First-principles data

## Bi1 O7 Sn2 Y1 (Imma)
HSE06 results
calculated smallest direct gap: 4.19 eV
calculated fundamental gap including spin–orbit effects: 3.68 eV